Simulation summary

Within HSE06, Re on Si's site in alpha-Si3N4 (space group P31c) (on the 6c site with 4 N neighbours at a mean 1.74 Å) (remark: spin-orbit coupling matters here, and is left out; less sure for a partly filled d or f shell; the host's gap may be too narrow) is found to have a (−1/−3) defect level above the top of the valence band of 5.30 eV and a (−1/−3) defect level below the bottom of the conduction band of 0.83 eV.

A molybdenum interstitial defect in bromellite (beryllia) was studied in G0W0@r²SCAN + r²SCAN relaxation energies (remark: a lower state may be missing; less sure for a partly filled d or f shell; the host's gap may be too narrow; not converged with the cell's size; not checked against measurements), where its (+1/0) defect level above the top of the valence band equals 7.08 eV and its (0/−2) defect level above the top of the valence band equals 9.18 eV.

Within r2SCAN, a fluorine interstitial defect in silicon-I (most favourable atomic arrangement for each defect charge) is found to have a (+1/−1) defect level above the top of the valence band of 0.55 eV, a linear pressure coefficient of ε(+1/-1) − E_VBM of -25 meV/GPa and a pressure coefficient of the (+1/-1) transition level relative to the conduction band, as depth below the CBM of 7 meV/GPa.

Os on Si's site in α-quartz SiO2 (space group P3221) (net spin 3 μB at charge -1 and 2 μB at charge -2, in a metastable form at charge -2) was studied in HSE06, where its (−1/−2) defect level above the top of the valence band equals 7.38 eV and its (−1/−2) defect level below the bottom of the conduction band equals 0.44 eV.